[HSE06+rVV10 on r2SCAN+rVV10 geometries] one Na atom on free-standing monolayer h-BN with a four-atom hole (one N and its three neighbours) whose 6 rim atoms each carry one H (remark: the same calculation in r2SCAN+rVV10 missed its lab check): depth of the deepest binding site below the free-atom energy (positive if bound) = 0.18 eV, transition-state energy relative to the isolated atom, for passage through the sheet = 1.16 eV, energy of the most strongly bound site measured from the adatom state on the pristine sheet = -0.04 eV, transition-state energy for passing through the sheet, relative to an adatom on the pristine sheet = 1.30 eV